Crystal	System	Method	Result
the gas-phase addition MoO2Cl2 + Si2H6 → MoO(SiH3O)(SiH3)Cl2	-	ωB97X-D3(BJ)	cleaved Si-Si bond distance in the product 4.72 Å; Mayer bond order of the broken Si–Si bond in the product 0.00; interatomic distance R(Mo-Si) of the newly created bond in the product 2.56 Å; Mo–Si Mayer bond order in the product (new bond) 0.88; interatomic distance R(Si-O) of the newly created bond in the product 1.67 Å; Si–O Mayer bond order in the product (new bond) 0.97
first intermediate in the aqueous cleavage of the Si-Si bond of SiH2-Si on an edge of a ten-atom cage cut from silicon and capped with H, as on a (100) face (a cluster model of silicon) by OH⁻	3 further explicit waters, etchant at 1 mol/L, associative path; at this point: adduct	B3LYP-D4/C-PCM	length of the Si–Si bond to the leaving group 2.338 Å; length of the new Si-O bond 1.766 Å; angle of the new bond relative to the bond to the leaving group 101 deg